DFT-PBEsol run on Cu6Ni4RhCo3 (No. 6) finished: electronic DOS in a window of about ±0.4 eV centered on the Fermi energy = 0.965 states/eV per atom, spin polarization near EF = -51.56 %, maximum atom-resolved spin moment = 1.594 μ_B, enthalpy of mixing ΔH_mix from the R-3m end members Co2Ni2Cu3 and Rh2Ni2Cu3 = 1.366 meV/atom
r2SCAN+rVV10 run on Hf3NiSi3 (C2/m), Zn substituting for Ni, 1 in 6 (remark: doubtful: the average over energy may be far from the value at the Fermi level itself, and can even change the other way) finished: electronic DOS in a window of about ±0.4 eV centered on the Fermi energy = 0.390 states/eV per atom